{"compound": "Al2O3(1-102) (α phase, hydroxylated, terminal OH: 4.1 nm⁻², bridging OH: 4.1 nm⁻²)", "method": "HSE06 ΔSCF on r²SCAN+rVV10 geometries", "remark": "its calibration, in a metal, may not carry over", "core-level Al 2p3/2 binding energy (interior line, about 6 Å deep, from the vacuum level, calibrated to one measured line) [eV]": 78.89}